Computed values

| Compound | Symmetry | Case | Method | Remark | Result |
|---|---|---|---|---|---|
| Sc2Se2Te | Immm | +0.5% biaxial strain in the (001) plane | LDA | - | ΔE vs. the undeformed cell 0.470 meV atom⁻¹; mean in-plane stress (negative in compression) 0.653 GPa |
| TaP | I41md | +0.8% uniaxial strain along [110] | PBEsol | - | ΔE vs. the undeformed cell 1.322 meV atom⁻¹; σ (uniaxial, tension positive) 3.413 GPa |
| hexagonal-diamond germanium | - | +3% biaxial strain in the (11-20) plane | PET-OMAD-S (machine-learned potential) | - | ΔE vs. the undeformed cell 16.45 meV atom⁻¹; mean in-plane stress (negative in compression) 3.750 GPa |
| monoclinic indium digermanate | - | -3.6% biaxial strain in the (100) plane | TM | doubtful: the cell may not be fully relaxed | ΔE vs. the undeformed cell 20.91 meV atom⁻¹; mean in-plane stress (negative in compression) -5.741 GPa |